| crystal | case | functional | remark | log10 of the net rate per site in s⁻¹, ignoring competing reactions (150 °C) | log10 of the net rate per site in s⁻¹, ignoring competing reactions (250 °C) | log10 of the net rate per site in s⁻¹, ignoring competing reactions (350 °C) | log10 of the net rate per site in s⁻¹, ignoring competing reactions (450 °C) |
|---|---|---|---|---|---|---|---|
| SiOCH, modeled as methylated amorphous SiO2 with 2.8 Si-CH3 and 1.4 OH per nm² | reaction O-H* + SiMe(NMe2)3 → O-SiMe(NMe2)2* + HNMe2 (SiMe(NMe2)3 = tris(dimethylamino)(methyl)silane), 1.45 nm² cell, gas at 10 Pa | transition-state theory on ωB97M-V//r2SCAN+rVV10 | r2SCAN+rVV10 missed its lab check on sticking probabilities; one patch of a glass that a learned potential made; the slab may have a lower form | -1.3 | -1.8 | -2.1 | -2.3 |